Computed values

When the (11-20) surface of HfZrCN [P3m1] (8.0 Å film) is calculated with AM05, the workfunction is 2.77 eV. When a thin (10-10)-oriented layer of Zr3O (thickness of about 8 Å, with substitution of the outermost O by S) is calculated with r2SCAN meta-GGA, the workfunction is 3.22 eV.